Compound & Space group & System & Theory & Remark & Result \\
\hline
RuNa$_{2}$ONBr$_{5}$ & #62 & - & r2SCAN+rVV10 & - & calculated density 3.74 g/cm^3; decomposition energy (negative if stable) 74 meV/atom; energy of cohesion 3.34 eV/atom \\
(130)-oriented Ti$_{2}$HfN$_{4}$ surface & #63 & - & r2SCAN & - & γ$_{surf}$ 1.65 J/m² \\
(101)-oriented SnHgAg$_{2}$Te$_{4}$ surface & #121 & - & r2SCAN+rVV10 & perhaps lowered by a distortion & γ$_{surf}$ 0.36 J/m² \\
PbAgEr & #189 & - & r2SCAN & 4f moments left out & magnetization M 0.00 μB per atom \\
PbNbHf$_{2}$ & #131 & - & r2SCAN & the magnetic order is undecided & magnetization M 0.14 μB per atom \\
Sc$_{5}$O$_{7}$ & #12 & - & r2SCAN & - & calculated density 3.79 g/cm^3; decomposition energy (negative if stable) 66 meV/atom; energy of cohesion 7.02 eV/atom; density of states at the Fermi energy 0.14 per eV per atom \\
EuO & Fm-3m & (100) surface & r2SCAN+rVV10 & - & γ$_{surf}$ 0.85 J/m² \\
ordered In$_{0.75}$Ga$_{0.25}$Sb & #215 & interstitial Pd atom (Pd$_{\mathrm{i}}$) & the study of a defect (r2SCAN+rVV10, against HSE06's band edges) & - & E$_{form}$ (mid-gap Fermi level, growth conditions favoring the defect) 1.38 eV \\
orthorhombic yttrium tungstate & #60 & - & DD-r2SCANH with spin-orbit coupling & - & energy by which the lowest direct gap exceeds the band gap with the DD-r2SCANH functional 0.06 eV \\
BaAl2Se4 & Cccm & - & the study of doping limits (r2SCAN+rVV10, against HSE06's band edges) & - & n-type doping limit below the CBM 0.56 eV; p-type pinning energy relative to the VBM 0.22 eV; max(n-type doping limit below CBM, p-type doping limit above VBM) 0.56 eV \\
CdSbP & #5 & - & HSE06+D3 & - & V/N 25.0 Å³ per atom \\
TaTiSi & #69 & - & r2SCAN & - & E$_{f}$ -0.69 eV/atom \\